DFT results

Crystal; Case; Theory; Remark; Segregation energy, E_seg = E(segregated) − E(most stable site in bulk Mo) [eV]
C interstitial at an asymmetric CSL boundary in bcc Mo, Σ = 17, θ = 61.9°, boundary planes (1 5̄ 5)/(7̄ 1̄ 1); rank 54 among 64 sites, lowest MLIP energy first, solute density 0.71 nm⁻²; RPBE; not checked against measurements; -0.04